Computed values

## corundum (Al2O3), Zr_Al–C_O, charge -1, atom: Al with 1 C at 1.86 Å and 5 O at 1.88 to 2.06 Å, 1.9 Å from the defect
r2SCAN ΔSCF results
remark: such values missed their lab check, which had only other elements
Al 2p core-electron binding energy shift (ΔCEBE) relative to the pristine lattice: -1.62 eV
initial-state contribution to the Al 2p core-level shift relative to the perfect crystal: -1.29 eV
core-hole screening component of the aluminum 2p XPS chemical shift vs. the defect-free crystal: -0.33 eV